First-principles data

## Co2HfSi2 (I4/mmm), (100) surface, 5.5 Å film
DFT-PBEsol results
surface energy: 2.87 J/m2

## monoclinic ordered GaAs₀.₇₅Sb₀.₂₅(010) surface (Cm, No. 8), film thickness 10.2 Å
DFT-PBEsol results
surface energy: 0.53 J/m2

## orthorhombic SnSeS(110) surface (Imma, No. 74), film thickness 10.8 Å
PBE+D3(BJ) results
remark: doubtful: it includes the strain energy of another functional's geometry
surface energy: 0.46 J/m2

## rhombohedral AlCu(101̄0) surface (R3̄m, No. 166), film thickness 6.4 Å
r2SCAN+D3(BJ) results
remark: doubtful: it includes the strain energy of another functional's geometry
surface energy: 1.43 J/m2

## rhombohedral TiHfCN(112̄0) surface (R3m, No. 160), film thickness 7.8 Å
DFT-PBE results
remark: doubtful: it includes the strain energy of another functional's geometry
surface energy: 3.16 J/m2

## ZrTiFe2H2 (Amm2), (010) surface, 6.0 Å film
DFT-PBE results
surface energy: 1.51 J/m2

## Pt2Mo-type VNi₂(110) surface (Immm, No. 71), film thickness 10.2 Å
optB86b-vdW results
remark: doubtful: it includes the strain energy of another functional's geometry
surface energy: 2.60 J/m2

## L10 AuAg(101) surface, film thickness 14.4 Å
MACE-MPA-0 (machine-learned potential) results
surface energy: 0.67 J/m2

## cubic Ag₂O(111) surface (Pn3̄m, No. 224), film thickness 10.9 Å
DFT-PBEsol results
surface energy: 0.60 J/m2

## tetragonal Ti₂Cu(100) surface (I4/mmm, No. 139), film thickness 7.2 Å
DFT (LDA) results
remark: doubtful: it includes the strain energy of another functional's geometry
surface energy: 2.48 J/m2

## monoclinic Ta₃Ge₂Si₄(001) surface (C2, No. 5), film thickness 6.7 Å
PET-OMat-S (machine-learned potential) results
surface energy: 1.64 J/m2

## monoclinic PtCu₃(010) surface (C2/m, No. 12), film thickness 4.1 Å
r2SCAN+rVV10 results
remark: doubtful: it includes the strain energy of another functional's geometry
surface energy: 2.19 J/m2

## gamma-LiAlO₂(001) surface, film thickness 4.7 Å
PBEsol+D3 results
remark: doubtful: it includes the strain energy of another functional's geometry
surface energy: 2.10 J/m2

## orthorhombic Li₂Mg(100) surface (Cmcm, No. 63), film thickness 7.3 Å
BLYP results
surface energy: 0.47 J/m2

## rhombohedral MgZrSb₂(112̄0) surface (R3̄m, No. 166), film thickness 6.0 Å
PET-MAD-S 1.6 (machine-learned potential) results
surface energy: 0.96 J/m2

## PdAu (R-3m), (11-20) surface, 5.7 Å film
SevenNet-l3i5 (machine-learned potential) results
surface energy: 1.37 J/m2

## AlB2-type NbB₂(101̄1) surface, film thickness 16.6 Å
DFT-PBEsol results
surface energy: 2.14 J/m2

## monoclinic ordered GaP₀.₂₅As₀.₇₅(010) surface (Cm, No. 8), film thickness 4.0 Å
DFT-PBE results
surface energy: 0.46 J/m2

## beta-InGaO₃(100) surface, film thickness 6.3 Å
DFT-PBE results
remark: doubtful: it includes the strain energy of another functional's geometry
surface energy: 0.33 J/m2

## hexagonal TiSiC₂(112̄0) surface (P6₃mc, No. 186), film thickness 6.4 Å
optB88-vdW results
remark: doubtful: it includes the strain energy of another functional's geometry
surface energy: 2.04 J/m2

## rutile SnO2 (P42/mnm), (001) surface, 4.8 Å film
WC results
surface energy: 2.13 J/m2

## FeB-type TiSi(100) surface, film thickness 9.7 Å
PW91 results
remark: doubtful: it includes the strain energy of another functional's geometry
surface energy: 2.45 J/m2

## cubic MgEu(110) surface (Pm3̄m, No. 221), film thickness 11.3 Å
PW91 results
remark: doubtful: it includes the strain energy of another functional's geometry
surface energy: 0.60 J/m2

## monoclinic ordered PbS₀.₈Te₀.₂(100) surface (C2/m, No. 12), film thickness 12.4 Å
PET-OMat-S (machine-learned potential) results
surface energy: 0.31 J/m2

## tetragonal WSi₂(101) surface (I4/mmm, No. 139), film thickness 14.8 Å
PET-OMat-S (machine-learned potential) results
surface energy: 2.10 J/m2

## orthorhombic ordered W₀.₅Mo₀.₅O₂(010) surface (Cmmm, No. 65), film thickness 10.5 Å
PET-OMAD-S (machine-learned potential) results
surface energy: 1.54 J/m2

## cubic RuGe(110) surface (Pm3̄m, No. 221), film thickness 17.0 Å
PET-OMAD-S (machine-learned potential) results
surface energy: 1.33 J/m2

## Sc2TiSiO7 (Cm), (010) surface, 4.3 Å film
PW91 results
remark: doubtful: it includes the strain energy of another functional's geometry
surface energy: 1.43 J/m2

## orthorhombic Ta₂O₅(010) surface (Pmmn, No. 59), film thickness 6.6 Å
DFT-PBE results
surface energy: 0.63 J/m2

## beta-Y₂Si₂O₇(110) surface, film thickness 16.3 Å
MACE-MPA-0+D3(BJ) (machine-learned potential) results
surface energy: 1.24 J/m2

## α-GaN(101̄0) surface, film thickness 11.0 Å
SevenNet-l3i5 (machine-learned potential) results
surface energy: 1.53 J/m2

## monoclinic Ru₃Ga₄(001) surface (C2/m, No. 12), film thickness 9.6 Å
DFT-r2SCAN results
remark: doubtful: it includes the strain energy of another functional's geometry
surface energy: 1.49 J/m2